DFT results

crystal	case	theory	remark	result
a free-standing (-111) film of 6 cation layers cut from monoclinic (P21/c) Hf0.5Zr0.5O2	Hf and Zr in alternate planes, with 2 H2O taken up on each face, doped with 2 N for O and 1 O vacancy per 44 Å² cell, dopants in the outermost cation layer at the face with the higher vacuum level before doping	r2SCAN+rVV10	not checked against measurements; sensitive to the arrangement of H; the k-mesh can miss a band edge	E_vac − E_VBM at the face with the higher vacuum level before doping 5.69 eV; ionisation potential at the surface with the lower vacuum level before doping 6.50 eV; χ, face with the higher vacuum level pre-doping 1.43 eV; electron affinity at the face with the lower vacuum level before doping 2.24 eV; computed E_gap (counting any surface states) 4.3 eV
a free-standing (111) film of 6 cation layers cut from polar orthorhombic (Pca21) ZrO2	polar axis c, with 1 × (OH⁻ added on the positive face and H⁺ added on the negative face), doped with 1 Sr for Zr and 1 O vacancy per 46 Å² cell, dopants in the outermost cation layer at the polarization's negative face	r2SCAN+rVV10	not checked against measurements; includes a lasting rearrangement of the host; sensitive to the arrangement of H; the k-mesh can miss a band edge	IP of the P+ surface 6.53 eV; ionization energy of the negative polar surface 5.30 eV; electron affinity of the positive polar surface 2.58 eV; electron affinity χ of the negatively poled surface 1.36 eV; computed E_gap (counting any surface states) 3.9 eV